Calculated properties

Crystal, Symmetry, System, Theory, CBM depth below vacuum [eV]
Ca2SnTe3 (010) surface, No. 71, 9.5 Å thin film, HSE, 3.15
BaS3 (barium trisulfide), No. 41, "(100) slab, 10.3 Å thin film", DFT-LDA, 3.47